First-principles data

Crystal; Space group; Case; Theory; Result; measured
LuMg2MnH8; P-3m1; -; r2SCAN; volume 8 Å³ per atom; -
Eu2SBr2; R-3m; -; r2SCAN+rVV10; electron effective mass 0.64 electron masses; -
RbGdFeO3; P21/m; -; r2SCAN+U; "hole mass (along b) 2.3 m_e; hole mass (along a) 3.6 m_e"; -
CsAgBe2F6; C2/c; -; r2SCAN shifted to the HSE06 gap; "refractive index at long wavelengths 1.47; electronic permittivity 2.17; refractive index at 589 nm 1.48; birefringence at long wavelengths 0.016; birefringence at 589 nm 0.017; Abbe number 88"; -
BiSn4Te5; I4/m; 119Sn Mössbauer parameters; r2SCAN+rVV10; "isomer shift against CaSnO3 or SnO2 (Sn) 3.44 mm/s; quadrupole splitting (Sn) 0.16 mm/s; field gradient Vzz (Sn) -1.72 ×10²¹ V/m²; field gradient's asymmetry (Sn) 0.91"; -
Rb3AcSb2Se6; C2/m; -; r2SCAN+rVV10; "mean Bader charge (Rb) 0.78 e; mean Bader charge (Ac) 1.99 e; mean Bader charge (Sb) 1.07 e; mean Bader charge (Se) -1.08 e"; -
Cs2RbLaCl6; C2/m; -; r2SCAN+rVV10; "electrons per atom (filled shells, Cs 5p) 6.0; band centre from the valence band top (filled shells, Cs 5p) -5.80 eV; electrons per atom (filled shells, Rb 4p) 6.0; band centre from the valence band top (filled shells, Rb 4p) -8.01 eV; electrons per atom (filled shells, La 5d) 1.6; electrons per atom (filled shells, La 4f) 0.2"; -
FeRhIrGa; F-43m; -; r2SCAN; "site moments (Fe) 3.40 μB; site moments (Rh) 0.66 μB; site moments (Ir) 0.60 μB"; -
Ca2Ni3Ge; R-3m; -; r2SCAN; "plasma frequency 4.29 eV; rms Fermi velocity 4.50 ×10⁵ m/s; resistivity times mean free path 12.9 ×10⁻¹⁶ Ω m²; lowest plasma frequency 3.48 eV; highest plasma frequency 5.56 eV; resistivity times mean free path along best axis 8.36 ×10⁻¹⁶ Ω m²"; -
ScTiNiIr; F-43m; -; r2SCAN; "wavelength (dip in reflectance) 480 nm; reflectance (dip in reflectance) 38 %"; -
matlockite-type strontium fluorochloride; -; -; r2SCAN; bulk modulus 54 GPa; bulk modulus = 61 GPa
MnNi2Pt9; P4/mmm; -; r2SCAN; formation energy -0.2 eV per atom; -
AgUO2(AsO4); P-1; -; r2SCAN; volume 16 Å³ per atom; -
BaNi2Zn9; I41/amd; -; r2SCAN; "unscreened plasma energy of free electrons 3.21 eV; least unscreened plasma energy over polarisations 3.11 eV; lowest plasmon 11.79 eV; plasmonic quality −ε1/ε2 at 633 nm 0.23; sunlight absorbed by an opaque piece 34 %; daylight through a 10 nm film 20 %"; -
Sr3RhCu3; C2/m; -; r2SCAN; "field gradient Vzz (Rh) 2.34 ×10²¹ V/m²; field gradient's asymmetry (Rh) 0.93"; -
Y2Rh3Ga9; Cmcm; -; r2SCAN; states at the Fermi level 0.27 per eV per atom; -
NaPbN; P-1; -; r2SCAN; calculated band gap with spin-orbit coupling 0.00 eV; -
Ba2Nb15O32; R-3; -; HSE06; electron effective mass 1.70 electron masses; -
PuTcF7; P21; -; r2SCAN; "energy above hull 0.0 meV/atom; cohesive energy 4.96 eV/atom; density 5.60 g/cm³; formation energy with spin-orbit coupling -3.204 eV/atom"; -
FeP2O7; P21/m; -; r2SCAN+U; "mean Bader charge (Fe) 2.12 e; mean Bader charge (P) 3.91 e; mean Bader charge (O) -1.42 e"; -
Nd2Ir7; R-3m; -; r2SCAN; "nearest neighbours (Ir–Ir) 2.61 Å; nearest neighbours (Nd–Ir) 3.07 Å"; -
Zr3TlS; Cmcm; -; r2SCAN; states at Fermi level with spin-orbit coupling 0.67 per eV per atom; -
Zr2TiNiPd3As4; Pm; -; r2SCAN; "plasma frequency 1.01 eV; rms Fermi velocity 1.92 ×10⁵ m/s; resistivity times mean free path 101 ×10⁻¹⁶ Ω m²; lowest plasma frequency 0.78 eV; highest plasma frequency 1.17 eV; resistivity times mean free path along best axis 70.8 ×10⁻¹⁶ Ω m²"; -
TbGa3; P63/mmc; -; r2SCAN; "mean Bader basin volume (Tb) 17.8 Å³; mean Bader basin volume (Ga) 19.6 Å³"; -
CH8GaN; C2/c; -; r2SCAN+rVV10; "electron density of states mass 0.91 m_e; effective density of conduction states at 300 K 2.2e+19 per cm³; distance to the next conduction band 0.54 eV; hole mass 3.4 m_e; hole density of states mass 4.5 m_e; effective density of valence states at 300 K 2.4e+20 per cm³"; -
YNi2Si; P63/mmc; -; r2SCAN; volume 16 Å³ per atom; -
SrScBi2; R-3m; -; r2SCAN+rVV10; "interband ε2 (3 eV) 7.1; interband ε2 (5 eV) 8.0"; -
PdIBr; P21/c; -; r2SCAN+rVV10; volume 29 Å³ per atom; -
MgAgAl3; P21/m; -; r2SCAN; states at the Fermi level 0.28 per eV per atom; -
BaMnMo2O8; R-3; -; r2SCAN+U; "gap slope with pressure -69.7 meV/GPa; calculated gap slope with log volume 3.24 eV; calculated least direct gap slope with log volume 3.15 eV; log moment slope with log volume 0.03; hydrostatic bulk modulus 46.5 GPa"; -
KTaS4; C2/c; -; r2SCAN+rVV10; "bulk over shear modulus 1.78; longitudinal sound speed 2.99 km/s; transverse sound speed 1.69 km/s; mean sound speed 1.88 km/s; Debye temperature 190 K; minimum lattice thermal conductivity 0.41 W/(m K)"; -
LaAu3Zn2; Cmcm; -; r2SCAN; "mean Bader basin volume (La) 23.2 Å³; mean Bader basin volume (Au) 23.8 Å³; mean Bader basin volume (Zn) 13.4 Å³"; -